At the r²SCAN+rVV10 shifted to the HSE06 gap level, MoO3 (Cmcm) shows a refractive index at 589 nm (along a) of 4.08, a refractive index at 589 nm (along b) of 2.43 and a refractive index at 589 nm (along c) of 3.39. In experiments on MoO3 (Pnma), the refractive index is 2.3. According to r²SCAN+rVV10 shifted to the HSE06 gap, K3H2Br3 (C2/m) has a refractive index at 589 nm (at 22° from c) of 1.57, a refractive index at 589 nm (along b) of 1.57 and a refractive index at 589 nm (at 34° from a) of 1.59. According to r²SCAN shifted to the HSE06 gap with spin–orbit coupling, Cs4La3BiS8 (R-3m) has a refractive index at 589 nm (across c) of 2.50 and a refractive index at 589 nm (along c) of 2.33. According to r²SCAN+rVV10 shifted to the HSE06 gap, Rb2Ag2ZrSe2S2 (C2) has a refractive index at 589 nm (along b) of 2.36, a refractive index at 589 nm (along c) of 2.40 and a refractive index at 589 nm (along a) of 2.41. According to r²SCAN+U shifted to the HSE06 gap, Ca2MnAsO6 (P21/m) has a refractive index at 589 nm (at 29° from a) of 2.04, a refractive index at 589 nm (at 32° from c) of 2.16 and a refractive index at 589 nm (along b) of 2.16. At the r²SCAN+U shifted to the HSE06 gap level, cobaltic sulfate (P-1) shows a refractive index at 589 nm (nearly perpendicular to the ac plane) of 1.98, a refractive index at 589 nm (at 38° from c) of 2.14 and a refractive index at 589 nm (at 13° from a) of 2.27. According to r²SCAN+U shifted to the HSE06 gap, CeFe2GeO6 (C2/m) has a refractive index at 589 nm (at 47° from a) of 2.34, a refractive index at 589 nm (along b) of 2.36 and a refractive index at 589 nm (at 14° from c) of 2.37. At the r²SCAN shifted to the HSE06 gap level, Zr2N2Te (Immm) shows a refractive index at 589 nm (along a) of 3.73, a refractive index at 589 nm (along b) of 2.82 and a refractive index at 589 nm (along c) of 3.19. At the r²SCAN+rVV10 shifted to the HSE06 gap level, C12H10B2N2O2 (P2_1/c) shows a refractive index at 589 nm (at 48° from a) of 1.74, a refractive index at 589 nm (at 18° from c) of 1.95 and a refractive index at 589 nm (along b) of 2.03. At the r²SCAN shifted to the HSE06 gap level, InCr3Te3 (P6_3/m) shows a refractive index at 589 nm (across c) of 3.47 and a refractive index at 589 nm (along c) of 3.49. According to r²SCAN shifted to the HSE06 gap, Tl2PbMo2O8 (R-3m) has a refractive index at 589 nm (across c) of 2.23 and a refractive index at 589 nm (along c) of 2.21. At the r²SCAN+rVV10 shifted to the HSE06 gap level, MgPu2Br6 (C2/m) shows a refractive index at 589 nm (along b) of 1.17, a refractive index at 589 nm (at 48° from c) of 1.64 and a refractive index at 589 nm (at 31° from a) of 2.02. At the r²SCAN shifted to the HSE06 gap level, La2NBr2F (Ibam) shows a refractive index at 589 nm (along a) of 2.15, a refractive index at 589 nm (along b) of 2.17 and a refractive index at 589 nm (along c) of 2.22. At the r²SCAN+rVV10 shifted to the HSE06 gap level, Tl2BiSbTe4 (P2/m) shows a refractive index at 589 nm (at 29° from a) of 6.81, a refractive index at 589 nm (at 47° from c) of 7.08 and a refractive index at 589 nm (along b) of 6.97. At the r²SCAN+rVV10 shifted to the HSE06 gap level, C8H16N2O6Zn (P2_1/c) shows a refractive index at 589 nm (at 45° from c) of 1.60, a refractive index at 589 nm (at 32° from a) of 1.64 and a refractive index at 589 nm (along b) of 1.68. At the r²SCAN+rVV10 shifted to the HSE06 gap level, Tl2CdSnCl6 (R-3) shows a refractive index at 589 nm (across c) of 2.17 and a refractive index at 589 nm (along c) of 2.10. At the r²SCAN+rVV10 shifted to the HSE06 gap level, LiSrAlSb2 (P3m1) shows a refractive index at 589 nm (across c) of 3.71 and a refractive index at 589 nm (along c) of 4.18. At the r²SCAN shifted to the HSE06 gap level, Mg4SnGe (R-3m) shows a refractive index at 589 nm (across c) of 5.27 and a refractive index at 589 nm (along c) of 4.95. According to r²SCAN+U shifted to the HSE06 gap, manganese trifluoride (C2/c) has a refractive index at 589 nm (at 21° from a) of 1.73, a refractive index at 589 nm (at 14° from c) of 1.94 and a refractive index at 589 nm (along b) of 1.97. According to r²SCAN+U shifted to the HSE06 gap, Mn2VO4 (P1) has a refractive index at 589 nm (at 44° from a) of 1.95, a refractive index at 589 nm (at 26° from c) of 2.10 and a refractive index at 589 nm (at 46° from a) of 2.16. According to r²SCAN+U shifted to the HSE06 gap, ScTiO3 (R-3) has a refractive index at 589 nm (across c) of 2.49 and a refractive index at 589 nm (along c) of 2.39. At the r²SCAN shifted to the HSE06 gap level, Y3BiS6 (P21/m) shows a refractive index at 589 nm (at 38° from a) of 2.89, a refractive index at 589 nm (along b) of 2.97 and a refractive index at 589 nm (at 19° from c) of 2.98. At the r²SCAN shifted to the HSE06 gap level, Zn2PdO4 (Imma) shows a refractive index at 589 nm (along a) of 2.53, a refractive index at 589 nm (along b) of 2.66 and a refractive index at 589 nm (along c) of 2.62. At the r²SCAN shifted to the HSE06 gap level, RuSi4P4 (P1) shows a refractive index at 589 nm (at 24° from c) of 3.92, a refractive index at 589 nm (nearly perpendicular to the ac plane) of 3.98 and a refractive index at 589 nm (at 44° from a) of 4.06. At the r²SCAN+U shifted to the HSE06 gap level, CaFeV(P2O7)2 (P1) shows a refractive index at 589 nm (nearly perpendicular to the ac plane) of 1.69, a refractive index at 589 nm (at 23° from c) of 1.71 and a refractive index at 589 nm (at 22° from a) of 1.74. At the r²SCAN shifted to the HSE06 gap level, K2ZnHfO4 (I-4) shows a refractive index at 589 nm (across c) of 1.76 and a refractive index at 589 nm (along c) of 1.73. According to r²SCAN+U shifted to the HSE06 gap, K3Mn2Cl2F5 (I4/mmm) has a refractive index at 589 nm (across c) of 1.55 and a refractive index at 589 nm (along c) of 1.58. According to r²SCAN+rVV10 shifted to the HSE06 gap, K2MgPa2Se6 (C2/m) has a refractive index at 589 nm (perpendicular to the ab plane) of 2.15, a refractive index at 589 nm (along b) of 2.40 and a refractive index at 589 nm (along a) of 2.42. According to r²SCAN shifted to the HSE06 gap, LiAlSe2 (Pna21) has a refractive index at 589 nm (along a) of 2.25, a refractive index at 589 nm (along b) of 2.24 and a refractive index at 589 nm (along c) of 2.26. At the r²SCAN shifted to the HSE06 gap level, IrSb2 (P2_1/c) shows a refractive index at 589 nm (along b) of 4.66, a refractive index at 589 nm (perpendicular to the bc plane) of 4.93 and a refractive index at 589 nm (along c) of 4.86. At the r²SCAN shifted to the HSE06 gap with spin–orbit coupling level, TlIn2GaSe4 (I222) shows a refractive index at 589 nm (along a) of 3.72, a refractive index at 589 nm (along b) of 3.75 and a refractive index at 589 nm (along c) of 3.70. According to r²SCAN+rVV10 shifted to the HSE06 gap, Li2PbGeCl6 (R3) has a refractive index at 589 nm (across c) of 2.02 and a refractive index at 589 nm (along c) of 2.01.